Computed values

PBEsol on HSE06 geometries gives an O vacancy with 2 N in place of 2 O beside it (charge +5; spin moment 1 μB; 1.4 Å into the amorphous InGaZnO4 from the interface; nearest its centre are O at 1.6 Å, O at 2.1 Å and N at 2.1 Å) in a stack of amorphous SiO₂ film on amorphous InGaZnO₄ (remark: atoms' shifts narrowly missed their lab check; one small model of the interface; includes a wider rearrangement of the stack; an unsure alignment; atoms move off their sites; the defect has rebonded away from its first site) a defect-induced In 3d BE shift in the initial-state approximation (one atom, 3.0 Å from the defect center) of 1.30 eV, a defect-induced O 1s BE shift in the initial-state approximation (one atom, 3.0 Å from the defect center) of 0.43 eV, a defect-induced Si 2p BE shift in the initial-state approximation (one atom, 3.5 Å from the defect center) of 0.13 eV, a defect-induced O 1s BE shift in the initial-state approximation (one atom, 3.6 Å from the defect center) of 0.70 eV, a defect-induced initial-state O 1s binding-energy shift for one atom 3.7 Å from the defect center (lower-valued of 2 site types at that distance) of 0.12 eV and an initial-state O 1s core-level shift (CLS) in binding energy due to the defect for a single atom at 3.7 Å from its centre (higher in value of 2 inequivalent sites there) of 0.46 eV.